DFT results

Crystal  Space group  Theory  Remark  E_f [eV atom⁻¹]
Rb2SnPbAsBi  Cm  r²SCAN  -  -0.39
C10H10Au2Cl2N2Se2  P-1  rVV10  -  -0.05
palladium silicide Pd4Si  P4/nmm  GAM  doubtful: it includes the strain energy of another functional's geometry  -0.44
scandium nickel silicide ScNi3Si2  P6/mmm  RPA@r2SCAN  -  -0.62
NiAu2  Cmmm  SCAN  doubtful: it includes the strain energy of another functional's geometry  0.09
Mg-Au-Ga compound Mg2Au2Ga  Immm  r2SCAN+D4  doubtful: it includes the strain energy of another functional's geometry  -0.45
cesium tin bismuth bromide CsSnBiBr6  P312  TM  -  -1.18
Sc-Ru-In compound ScRuIn5  P4/mmm  rMS-RPBEl  -  -0.26
KNaCu2TeSe  P-3m1  r²SCAN  -  -0.70
ZnAl4As4Te  R3m  optB86b-vdW  -  -0.45
Hf3PtS2Se6  P2/m  r2SCAN+D3(BJ)  -  -1.26
Pb4MgS2Se3  R-3m  r²SCAN  -  -0.82
CaLa2GeO6  R-3  r²SCAN  -  -3.16
Ti3V3MoCo  R-3  MACE-MPA-0 (machine-learned potential)  -  -0.06
lanthanum gold zinc silicide La2AuZnSi2  P-6m2  HSE06  doubtful: it includes the strain energy of another functional's geometry  -0.80
Hf2IrPdSi2  P21/c  HSE06  doubtful: it includes the strain energy of another functional's geometry  -1.16